Simulation summary

According to r²SCAN+rVV10, orthorhombic YSi(010) deposited on cubic SrMg(110) has a W_sep of 1.05 J m-2, a closest atomic contact across the interface of 2.71 Å and a Φ(YSi) − Φ(SrMg) of -0.430 eV.

At the r²SCAN+rVV10 level, cubic FeCo(110) deposited on P-AuBr(001) shows a closest atomic contact across the interface of 2.47 Å and an interface dipole Δ of -0.518 eV.

According to r²SCAN+rVV10 with HSE06 band edges, rhombohedral NdAlO3(10-14) with a cubic Laves phase ZrW2(110) overlayer (remark: this method failed a lab check: a barrier's change between two metals on one substrate; 4f levels left out) has an n-SBH of 1.52 eV and a p-SBH of 4.16 eV.

According to r²SCAN+rVV10 with HSE06 band edges, Pna21 BiInO3(010) on I-42d CuInSe2(110) has a VBO (BiInO3 − CuInSe2) of -1.66 eV and a CBO (BiInO3 − CuInSe2) of 1.44 eV.